First-principles data

1. Rb₄Mn₃F₁₁ [P4mm]: r2SCAN+U total magnetic moment per atom 0.22 μB/atom
2. Al₂O₃ [P3̄1c]: HSE total magnetic moment per atom 0.00 μB/atom
3. CsMoP₂S₇ [C2]: r²SCAN total magnetic moment per atom 0.00 μB/atom
4. Cr₈O₁₁ [P2]: r2SCAN+U total magnetic moment per atom 0.00 μB/atom
5. Si₂O₂NF [P2₁]: optB86b-vdW total magnetic moment per atom 0.00 μB/atom
6. Cs₄Fe₂O₅ [C2]: r2SCAN+rVV10 total magnetic moment per atom 0.00 μB/atom
7. PdCl2 [Cm]: r2SCAN+rVV10 total magnetic moment per atom 0.00 μB/atom
8. GdFe4Be2Al6 [Immm]: r²SCAN total magnetic moment per atom 0.06 μB/atom
9. RbInGa₂ [Imm2]: r²SCAN total magnetic moment per atom 0.00 μB/atom
10. Zr4HgF2 [P-3m1]: r²SCAN total magnetic moment per atom 0.00 μB/atom
11. Li₄GeO₄ [P1̄]: r²SCAN total magnetic moment per atom 0.00 μB/atom
12. RbRa₃Co₄O₁₂ [Pmm2]: r2SCAN+U (remark: the magnetic order is undecided) total magnetic moment per atom 0.01 μB/atom
13. scheelite-type CeVO₄: r²SCAN total magnetic moment per atom 0.17 μB/atom
14. GdAu4In3 [Im-3m]: GGA-PBE total magnetic moment per atom 0.90 μB/atom
15. Co₆IrPt [Fm3̄m]: r²SCAN total magnetic moment per atom 1.67 μB/atom
16. half-Heusler TiPdSn: HSE total magnetic moment per atom 0.00 μB/atom